We ran r²SCAN+U on the (0 1 -1) face of triclinic SrCaCo(PO4)2 (P-1) (terminated by 2 O over O, from the bulk band edges) and found that its ionization energy is 6.39 eV.
When the (11-21) face of trigonal Ba3P6O6N8 (P-3) (terminated by N over P, from the bulk band edges) is calculated with DFT (r2SCAN), the ionization energy is 6.04 eV.
We ran r²SCAN+rVV10 on the (0 1 1) face of triclinic C5H10N7NaO2 (P-1) (terminated by 2 H over HO, from the bulk band edges) and found that its ionization energy is 6.74 eV.
We ran r²SCAN+rVV10 on the (0 1 0) face of monoclinic AgBSe2 (C2/c) (terminated by 2 Se over Ag, from the bulk band edges) and found that its ionization energy is 5.32 eV.
We ran hybrid DFT (HSE06) on the (0 0 1) face of orthorhombic MgFeCrO4 (Imma) (terminated by half a layer of Mg over Cr2O4, from the bulk band edges) and found that its ionization energy is 5.85 eV.
When the (0 1 0) face of orthorhombic Ca3In2P4 (Pnnm) (terminated by Ca over P, from the bulk band edges) is calculated with hybrid DFT (HSE06), the ionization energy is 3.38 eV.
We ran r²SCAN+rVV10 on the (10-11) face of rhombohedral KPrS2 (R-3m) (terminated by half a layer of K over S, from the bulk band edges) (remark: 4f levels left out) and found that its ionization energy is 4.89 eV.
When the (3 1 -1) face of monoclinic KTlO (C2/m) (terminated by KTlO over KTlO, from the bulk band edges) is calculated with DFT (r2SCAN), the ionization energy is 3.40 eV.
We ran DFT (r2SCAN) on the (1 1 1) face of cubic strontium magnesium tungstate (Fm-3m) (terminated by half a layer of Mg over SrO3, from the bulk band edges) and found that its ionization energy is 4.31 eV.
When the (0 1 1) face of triclinic Ba3Sb2O6 (P-1) (terminated by Sb over Ba, from the bulk band edges) is calculated with hybrid DFT (HSE06), the ionization energy is 4.68 eV.
We ran hybrid DFT (HSE06) on the (01-14) face of trigonal thallium aluminum sulfate (P-3m1) (terminated by 2 O over O, from the bulk band edges) and found that its ionization energy is 7.76 eV.
We ran hybrid DFT (HSE06) on the (0 1 0) face of orthorhombic Ba(OH)2·H2O (Pmc21) (terminated by OH over 2 H, from the bulk band edges) and found that its ionization energy is 6.60 eV.
When the (110) surface of BeP2O6 (C2221) (ending in O over O, P, O and BePO, from the bulk band edges) is calculated with DFT (r2SCAN), the ionization energy is 10.79 eV.
We ran DFT (r2SCAN) on the (11-20) surface of delafossite CuGaO2 (R-3m) (ending in CuGaO2 over CuGaO2, from the bulk band edges) and found that its ionization energy is 4.76 eV.
When the (1 1 0) face of tetragonal ordered BaZr0.125Ti0.875O3 (I4mm) (terminated by half a layer of O over Ba4ZrTi3O4, from the bulk band edges) is calculated with DFT (r2SCAN), the ionization energy is 6.23 eV.
When the (0 0 1) face of tetragonal Ca3SnS4 (P4/mmm) (terminated by CaS over CaS and CaS, from the bulk band edges) is calculated with hybrid DFT (HSE06), the ionization energy is 3.08 eV.